BCl3 on an otherwise clean Ru(0001) surface (molecularly adsorbed at 0.99 per nm²) was studied in vdW-DF2 (remark: at best metastable, as a reacted form is lower in r2SCAN+rVV10), where its shortest interfacial B-Ru bond, adsorbate B to substrate Ru equals 2.22 Å.

Within rev-vdW-DF2, BN adsorbed on Ru/Si-terminated CsCl-type RuSi(110) (remark: the surface itself rearranges) is found to have a nearest-neighbour B_ads–Ru_surf distance of 1.98 Å, a nearest-neighbour B_ads–Si_surf distance of 2.44 Å, a nearest-neighbour N_ads–Si_surf distance of 1.72 Å and a B–N bond length in the adsorbate of 1.34 Å.

Within rev-vdW-DF2, BF3 adsorbed on a bare RuAl(110) slab (molecularly adsorbed at 1.00 per nm²) is found to have a shortest interfacial B-Ru bond, adsorbate B to substrate Ru of 2.47 Å.